{"compound": "amorphous In-Ga-Zn oxide (In:Ga:Zn = 4:1:1)", "system": "O atom (of those within 4 Å) whose 1s level changes most at an O vacancy (charge +2)", "method": "LAK ΔSCF on r2SCAN geometries", "remark": "not checked against measurements; a learned potential made the glass; without the cell's charged background, about 0.2 eV higher per unit of positive charge; some sites include a lasting rearrangement of the glass", "mean O 1s binding energy of 31 sites minus that of all O atoms in the defect-free film [eV]": 0.37, "O 1s chemical shift with respect to the average O 1s binding energy in the defect-free film, lowest of 31 sites [eV]": -0.76, "highest O 1s core-level shift among 31 sites, relative to the mean O 1s binding energy of the defect-free film [eV]": 1.09, "O 1s core-level binding energy shift relative to the O average in the defect-free film, averaged over the 5 sites bonded to 2 In and 1 Ga [eV]": 0.52, "O 1s BE shift vs. the defect-free film's O mean (average of the 4 sites with 2 In, 1 Ga, and 1 Zn nearest neighbors) [eV]": 0.71, "O 1s ⟨ΔE_b⟩ over the 5 sites with bonds to 3 In (zero at the mean O binding energy of the film without defects) [eV]": 0.09}
{"compound": "initial complex formed between Al(OH)2F and H2O in the gas phase before protolytic cleavage to Al(OH)3 and HF", "system": "singlet", "method": "PW6B95-D3(BJ)//ωB97X-D3(BJ)", "remark": "not checked against measurements", "H_rel (298 K, separated reactants as zero) [kJ mol⁻¹]": -98.1}
{"compound": "1T-HfS2", "space_group": "P-3m1", "system": "molybdenum substituting for hafnium", "method": "r2SCAN+rVV10", "remark": "the spin is unsure; this charge state isn't settled", "m_loc(Mo), q = +1, PAW-sphere projection [μ_B]": 0.94, "m_loc(Mo), q = 0, PAW-sphere projection [μ_B]": 1.61}
{"compound": "ordered Hf0.5Zr0.5O2", "space_group": "Pc", "system": "native oxygen interstitial complexed with a native oxygen interstitial, polar orthorhombic phase, Hf and Zr in alternate (001) planes, charge +2, at a 3-fold site of O, C1 symmetry, local vibrational mode: the 3rd highest of 3, mainly a stretch of O-O", "method": "HSE06 at r2SCAN's lattice", "remark": "its lab check passed, but had no case like this; the structure may be metastable in r2SCAN", "vibrational wavenumber in the harmonic approximation using a cell with 96 sites and a single k point [cm⁻¹]": 989}
{"compound": "near-interfacial O_i defect in the SiO2-on-Si(001) structure (model #2)", "system": "0.0 Å into the Si from interface 1, bonded to 2 Si at charge 0", "method": "hybrid DFT (HSE06)", "remark": "one site in one model; shallow levels aren't counted; the defect moves or rebonds away from this site", "charge state stable for all Fermi levels in the Si band gap [e]": 0.00}
{"compound": "initial complex formed between MoI4 and HCOOH in the gas phase before protolytic cleavage to Mo(HCOO)I3 and HI", "system": "triplet", "method": "ωB97M-V//ωB97X-D3(BJ)", "remark": "not checked against measurements", "H_rel (298 K, separated reactants as zero) [kJ mol⁻¹]": -52.2}
{"compound": "(100)-oriented Si slab with a 2×1 reconstruction and every dimer atom singly terminated by H", "system": "one impact of a neutral 50 eV Ar atom, incident along the normal, aimed at a point 0.1 Å from the middle of the widest gap between the top atoms, on a line that passes 1.91 Å from Si 1.2 Å below the top and 0.15 Å from Si 2.5 Å below the top, slab at 0 K, at the moment of the greatest force on the projectile", "method": "r2SCAN molecular dynamics", "remark": "one trajectory, not a mean", "F_net on the projectile [eV/Å]": 70.2, "d(projectile–nearest Si) [angstrom]": 1.38, "instantaneous projectile kinetic energy [eV]": 12.32}
{"compound": "ZrCl* on Al-terminated D0₂₃ (tI16) ZrAl3(110)", "method": "RPBE//rev-vdW-DF2", "remark": "the same calculation in rev-vdW-DF2 missed its lab check", "ΔE_f (vs. Zr(s), HCl(g), H2(g)) [eV]": -2.04}
{"compound": "C on Ga's site with added H near the interface of Al2O3 on GaN(0001)", "system": "1.3 Å into the GaN from interface 1, the Ga face, (0001), of GaN against Al2O3", "method": "DFT (r2SCAN)", "remark": "one site in one model; shallow levels aren't counted; the passivant doesn't stay bonded at the defect; its depth differs with its charge", "most stable defect charge state with the Fermi energy at the valence-band maximum of GaN [e]": 2, "stable charge state for the Fermi level at the GaN conduction band minimum [e]": 0.00}
{"compound": "amorphous oxide of In and Zn in the atomic ratio 1:1", "system": "In atom (bonded to 6 O; 2.56 Å from the defect) at interstitial H (charge +1; as a hydroxyl; nearest metals In at 2.6 Å, In at 2.6 Å, In at 2.8 Å, Zn at 2.9 Å and Zn at 3.1 Å)", "method": "LAK on r2SCAN geometries", "remark": "such values missed their lab check, which had only other elements; a learned potential made the glass", "¹¹⁵In quadrupole coupling C_Q (eQV_zz/h) [MHz]": -235}
{"compound": "the aqueous equilibrium [Fe(C6H5O7)(H2O)3]⁻ ⇌ [Fe(C6H5O7)(OH)(H2O)2]²⁻ + H⁺", "system": "ligand, in any protonation state: citrate", "method": "PBE0-D3(BJ)/SMD//B3LYP-D4 with 12 explicit outer waters", "remark": "the same calculation in ωB97M-V/SMD missed its lab check; the method's mean absolute error on like measurements is 2.2 log units", "negative base-10 logarithm of the acid dissociation constant at 25 °C": 9.9}
{"compound": "amorphous Ta2O5 with a surface OH density of 4.7 nm⁻²", "system": "surface O atom (bonded to Ta, and to Hf of the adsorbate; 1.0 Å below the adsorbate-free surface's top heavy atom) beside the adsorbed product of the step O-H* + O-Hf(NMe2)3* → (O)2Hf(NMe2)2* + HNMe2 (earlier: Hf(NMe2)4 binds at O-H and loses NMe2 as HNMe2), coverage 0.79 per nm²", "method": "r2SCAN+rVV10", "remark": "one small patch, and a learned potential made the glass; the surface is metastable, as it has a lower form; the product may have lower forms", "length of the O–Ta bond [angstrom]": 1.91, "d(O–Hf_ads) [angstrom]": 1.99}